{"formula": "Ga DB backed by three As atoms near the GaAs(110)/HfO2 interface", "case": "interface 1 (upper (110) face of GaAs under HfO2), 0.9 Å into GaAs", "xc": "HISS", "remark": "one site in one model; shallow levels aren't counted", "q(EF = E_VBM), GaAs [e]": 1, "stable charge state for the Fermi level at the GaAs conduction band minimum [e]": -1}
{"formula": "Ga DB (As_2O back-bonded) near Al2O3/GaAs(001) with Ga termination", "case": "within GaAs at 0.5 Å from interface 2, formed by Al2O3 and the lower GaAs(001) surface ending in a cation plane", "xc": "DFT-HSE06", "remark": "one site in one model; shallow levels aren't counted", "q(EF = E_VBM), GaAs [e]": 1, "stable charge state for the Fermi level at the GaAs conduction band minimum [e]": -1}